Computed values

LiCdBO3 (space group P-1), (001) surface, 11.0 Å film
functional: hybrid DFT (HSE06)
γ_surf: 0.30 J m⁻²

Mn3Sn2, (10-11)-oriented slab, thickness of about 9 Å, with substitution of the outermost Sn by Ga
functional: hybrid DFT (HSE06)
remark: doubtful: the result may owe much to the strain of another method's geometry
work function Φ: 4.40 eV

BrTe2ThTl(100) (space group P21/m), film 9.1 angstroms in thickness
functional: hybrid DFT (HSE06)
computed energy gap: 1.95 eV

Se6Sn2Ta (space group C2/m), two-dimensional structure, 2-layer
functional: DFT (r2SCAN)
computed energy gap: 0.00 eV

Al3Ba2H3RaSi3 (space group R3)
functional: DFT-PBEsol
CBM effective mass: 0.25 mₑ

CuNi3SbSn2(010) (space group Cm), film 6.0 angstroms in thickness
functional: BEEF-vdW
electronic density of states near the Fermi level (within about 0.2 eV): 0.619 states/eV per atom

In2PtSc(100) (space group I4/mmm), film 11.2 angstroms in thickness
functional: r2SCAN+SOC
electronic density of states near the Fermi level (within about 0.2 eV): 0.519 states/eV per atom

ordered RhAs0.5Sb0.5(001) (space group P21/c), film 14.4 angstroms in thickness
functional: DFT-PBEsol
γ_surf: 1.58 J m⁻²

Al2GaP2Sb(100) (space group I-4m2), film 4.0 angstroms in thickness
functional: WC
remark: doubtful: it includes the strain energy of another functional's geometry
γ_surf: 0.63 J m⁻²

SnZr3(001) (space group Cmcm), film 5.1 angstroms in thickness
functional: r2SCAN+SOC
electronic density of states near the Fermi level (within about 0.2 eV): 1.157 states/eV per atom

Mg7InSn2 (space group I4/mmm), neutral Sn vacancy, 30-atom cell, from the pure elements
functional: SevenNet-l3i5 (machine-learned potential)
remark: doubtful: it relaxed to a cell whose proportions differ from the given one's by over 8%
E_form: 1.47 eV

CuMgPtSc (space group F-43m), neutral Pt on the Mg site (PtMg), 32-atom supercell, referenced to the pure elements
functional: DFT (r2SCAN)
E_form: 0.02 eV

Al2C4W3Zr3 (space group P3m1), neutral vacant Al site (VAl) (next to 6 Al, 3 W and 3 Zr), periodic cell with 48 atoms
functional: HISS
electronic density of states near the Fermi level (within about 0.4 eV): 0.382 states/eV per atom

Al3Hf3PdRh2 (space group P31m), neutral Al on the Rh site (AlRh), periodic cell with 27 atoms
functional: DFT (r2SCAN)
mean radial displacement of the defect's first coordination shell (positive outward): 0.064 Å
maximum atomic displacement in the host lattice: 0.117 Å

MgNNi (space group P4/mmm)
functional: DFT (r2SCAN)
remark: without LO-TO splitting
highest-frequency Γ mode without LO–TO splitting: 844 cm⁻¹

YHfNi2Al4 (space group Amm2), (010) surface, 8.1 Å film
functional: r2SCAN+rVV10
γ_surf: 2.10 J m⁻²

Pd7In, (100) film, about 8 Å thick
functional: HISS
work function Φ: 5.01 eV

Cs2F5MoO, (100)-oriented slab, thickness ≈ 10 Å, indexed as {110} in the underlying cubic cell
functional: hybrid DFT (HSE06)
ionization energy: 6.08 eV

CMg2Ni4(001) (space group I41/amd), film 16.8 angstroms in thickness
functional: BLYP
work function Φ: 3.07 eV

Cu4Pb5Sn3 (space group P-43m)
functional: DFT-PBEsol
B_0: 63 GPa

HfN4TiZr2(11-20) (space group P3m1), film 4.6 angstroms in thickness
functional: DFT-PBEsol
work function Φ: 3.65 eV

FIRb(101) (space group I4/mmm), film 8.1 angstroms in thickness
functional: HISS+SOC
computed min. direct gap: 2.915 eV

NbNi5 (space group F-43m), neutral vacant Ni site (VNi) (6-fold site), Nb-rich case, periodic cell with 24 atoms
functional: DFT-PBEsol
E_form: 1.33 eV

LiLuSSe (space group P1)
functional: SOGGA
formation energy per atom: -1.72 eV per atom